rock-salt EuSe (Fm-3m): calculated and measured properties

C11
- calculated, DFT (PBE): 113 GPa
- calculated, BLYP: 92.6 GPa
- calculated, r2SCAN+D3: 131 GPa
- calculated, DFT (PBEsol): 139 GPa
- calculated, r2SCAN meta-GGA: 121 GPa
- calculated, vdW-DF2: 99.2 GPa
- calculated, rev-vdW-DF2: 132 GPa
- calculated, AM05: 132 GPa
- calculated, HSE06 hybrid DFT: 105 GPa
- calculated, revPBE+D3: 140 GPa
- calculated, HSEsol: 120 GPa
- calculated, LAK: 106 GPa
- calculated, DFT-LDA: 159 GPa
- calculated, PBE0: 106 GPa
- expt.: 116 GPa (cubic, 77 K)

Density
- calculated, r2SCAN meta-GGA: 6.68 g/cm³
- calculated, HSE06 hybrid DFT: 6.4 g/cm³
- calculated, r2SCAN+rVV10: 6.83 g/cm³
- calculated, DFT (PBE): 6.73 g/cm³
- expt.: 6.45 g/cm³ (halite)
- expt.: 6.44 g/cm³ (rock salt)
- expt.: 6.455 g/cm³ (cubic)

Net moment
- calculated, BEEF-vdW: 3.5 μB/atom
- calculated, vdW-DF2: 3.5 μB/atom
- calculated, r2SCAN meta-GGA: 3.5 μB/atom
- calculated, r2SCAN+rVV10: 3.5 μB/atom
- calculated, vdW-DF3-opt2: 3.48 μB/atom
- calculated, PBE0: 3.5 μB/atom
- calculated, DFT (PBEsol): 3.475 μB/atom
- calculated, DFT (PBE): 3.495 μB/atom
- calculated, HSE06 hybrid DFT: 3.5 μB/atom
- calculated, revPBE+D3: 3.49 μB/atom
- calculated, optB88-vdW: 3.49 μB/atom
- calculated, BLYP: 3.5 μB/atom
- calculated, DFT-LDA: 3.46 μB/atom
- calculated, HSE06+D3: 3.5 μB/atom
- expt.: 3.35 μB (saturation moment per atom, NaCl type, 0 K, ferromagnetic state in applied field)
- expt.: 3.5 μB (saturation moment per atom, rock salt, 0 K, saturation magnetisation)
- expt.: 3.38 μB (saturation moment per atom)

Band gap
- calculated, PBE0: 1.62 eV
- calculated, optB88-vdW: 0.00 eV
- calculated, HSE06 hybrid DFT: 0.95 eV
- calculated, AM05: 0.00 eV
- calculated, vdW-DF3-opt2: 0.00 eV
- calculated, DFT-LDA: 0.00 eV
- calculated, r2SCAN meta-GGA: 0.00 eV
- calculated, BLYP: 0.00 eV
- calculated, r2SCAN0: 2.47 eV
- calculated, LAK, on the r2SCAN+rVV10 structure: 0.00 eV
- calculated, optB86b-vdW: 0.00 eV
- calculated, LAK: 0.00 eV
- calculated, DFT (PBEsol): 0.00 eV
- calculated, DFT (PBE): 0.00 eV
- expt.: 1.8 eV (NaCl structure, 4f7 to 4f6(5d6s) gap)

Debye temperature
- calculated, r2SCAN+rVV10: 247 K
- expt.: 153 K (NaCl type, 298 K, diffraction, X-ray Debye-Waller factors)
- expt.: 180 K (calorimetric, specific heat)
- expt.: 176 K (cubic)

TO phonon
- calculated, revPBE: 123 cm⁻¹
- calculated, optB88-vdW: 140 cm⁻¹
- calculated, AM05: 147 cm⁻¹
- calculated, DFT-LDA: 160 cm⁻¹
- calculated, DFT (PBE): 133 cm⁻¹
- calculated, r2SCANh: 125 cm⁻¹
- calculated, optB86b-vdW: 146 cm⁻¹
- calculated, r2SCAN meta-GGA: 134 cm⁻¹
- calculated, HSE06+D3: 135 cm⁻¹
- calculated, BLYP: 114 cm⁻¹
- calculated, PBE0: 120 cm⁻¹
- calculated, PBE+D3: 148 cm⁻¹
- calculated, HSE06 hybrid DFT: 119 cm⁻¹
- calculated, DFT (PBEsol): 150 cm⁻¹
- expt.: 127.8 cm⁻¹ (cubic, 300 K, IR measurement)
- expt.: 127 cm⁻¹ (face centered cubic)
- expt.: 130 cm⁻¹ (cubic, 4.2 K, Raman scattering)